First-principles data

Calculations on PbBrI (R-3m) with rVV10 yield a calculated band gap of 1.9 eV.

With DFT-HSE06, we obtain for double perovskite TaAlSr2O6 a volume of 12 Å³/atom.